With DFT-PBEsol, we obtain for Ga7AlN8 in P3m1 (+1% biaxial strain in the (0001) plane) an energy relative to the unstrained cell of 2.873 meV/atom and a mean in-plane stress, positive in tension of 4.177 GPa.